DFT results

* B interstitial in a TiN(001)/amorphous HfO2/TiN(001) stack, N = 8.6×10¹³ cm⁻², 1.3 Å from the electrode's outermost plane at interface 1: HSE (remark: one site in one model; another form of the defect shifts it differently; only its sign was checked against measurements) electron Schottky barrier shift (positive if the effective work function rises) 0.01 eV